| Formula | Space group | Functional | Remark | Alloy formation enthalpy from the P63mc parent compounds BaIrO3 and SrIrO3 [meV/atom] |
|---|---|---|---|---|
| BaSrIr2O6 | P3m1 | GGA-PBEsol | doubtful: the cell and its end members may not have kept one structure | 6.058 |